1. PbGeSi7C (space group Pm): r2SCAN energy of mixing from Ge2Si7C and Pb2Si7C in the R3m structure -3.761 meV/atom
2. PbGe3Si14C2 (space group Pm): HSE06 (remark: doubtful: it includes the strain energy of another functional's geometry) energy of mixing from Ge2Si7C and Pb2Si7C in the R3m structure 40.15 meV/atom